Simulation summary

BiMgCo₃O₈ (space group R3̄m); r2SCAN+U; average Bader volume per Bi atom: 14.8 Å^3; average Bader volume per Mg atom: 4.5 Å^3; average Bader volume per Co atom: 7.1 Å^3; average Bader volume per O atom: 13.1 Å^3
WMoGe4 (space group P4/mmm); DFT (r2SCAN); average Bader volume per W atom: 15.8 Å^3; average Bader volume per Mo atom: 15.1 Å^3; average Bader volume per Ge atom: 14.8 Å^3
Y4AuAsTe2 (space group P2/m); r2SCAN+rVV10; average Bader volume per Y atom: 16.3 Å^3; average Bader volume per Au atom: 36.9 Å^3; average Bader volume per As atom: 34.3 Å^3; average Bader volume per Te atom: 40.2 Å^3
Y₂ScAg₂ (space group P4/mbm); DFT (r2SCAN); average Bader volume per Y atom: 18.1 Å^3; average Bader volume per Sc atom: 21.0 Å^3; average Bader volume per Ag atom: 33.7 Å^3
Y₄CuAg₃ (space group P4/mmm); DFT (r2SCAN); average Bader volume per Y atom: 17.1 Å^3; average Bader volume per Cu atom: 26.2 Å^3; average Bader volume per Ag atom: 30.0 Å^3
MgWF6 (space group R-3); r2SCAN+U; average Bader volume per Mg atom: 4.5 Å^3; average Bader volume per W atom: 11.2 Å^3; average Bader volume per F atom: 15.1 Å^3
ScMnZn₁₇ (space group R3m); DFT (r2SCAN); average Bader volume per Sc atom: 12.7 Å^3; average Bader volume per Mn atom: 15.8 Å^3; average Bader volume per Zn atom: 15.0 Å^3
La₂Fe₃Si₅ (space group Ibam); DFT (r2SCAN); average Bader volume per La atom: 19.8 Å^3; average Bader volume per Fe atom: 13.8 Å^3; average Bader volume per Si atom: 17.2 Å^3
RbKRu2S4 (space group C2); r2SCAN+rVV10; average Bader volume per Rb atom: 26.0 Å^3; average Bader volume per K atom: 21.4 Å^3; average Bader volume per Ru atom: 17.3 Å^3; average Bader volume per S atom: 28.7 Å^3
MnInCr₄S₈ (space group F4̄3m); DFT (r2SCAN); average Bader volume per Mn atom: 14.3 Å^3; average Bader volume per In atom: 19.1 Å^3; average Bader volume per Cr atom: 9.9 Å^3; average Bader volume per S atom: 24.1 Å^3
PbMn₃Br₈ (space group R3̄m); r2SCAN+U+rVV10; average Bader volume per Pb atom: 23.7 Å^3; average Bader volume per Mn atom: 12.7 Å^3; average Bader volume per Br atom: 35.7 Å^3
Zr₄Cu (space group I4/m); DFT (r2SCAN); average Bader volume per Zr atom: 21.0 Å^3; average Bader volume per Cu atom: 20.2 Å^3